IGZO (InGaZnO4) (space group P2/m), Li dopant on a Zn site (Li_Zn), Ga and Zn ordered in rows, charge -1, atom: Ga with 5 O at 1.87 to 2.05 Å, 3.1 Å from the defect / r²SCAN / ground-state q_Bader(Ga): 1.93 e / Δq_Bader(Ga) relative to the pristine bulk: 0.00 e
zinc-blende GaAs (space group F-43m), Sn on As's site, charge -1, atom: Ga with 3 As at 2.46 Å and 1 Sn at 2.53 Å, 2.5 Å from the defect / r²SCAN / ground-state q_Bader(Ga): 0.47 e / Δq_Bader(Ga) relative to the pristine bulk: -0.20 e
gallium(III) nitride (GaN), B dopant on a Ga site neighboring a F dopant on a N site (B_Ga–F_N), charge state +2 / r²SCAN / avg. Bader charge (2 Ga sites, 3.9 Å from defect center): 1.61 e / avg. Bader charge (2 N sites, 4.2 Å from defect center): -1.60 e
monoclinic gallium(III) oxide, Ge dopant on a Ga site neighboring an O vacancy defect (Ge_Ga–Vac_O), charge +1, on the O site with 3 Ga at 1.84 to 1.94 Å and the Ga site with 4 O at 1.84 to 1.87 Å, atom: Ga with 3 O at 1.84 to 1.87 Å and 1 Ge at 2.58 Å, 1.7 Å from the defect / r²SCAN / ground-state q_Bader(Ga): 1.61 e / Δq_Bader(Ga) relative to the pristine bulk: -0.30 e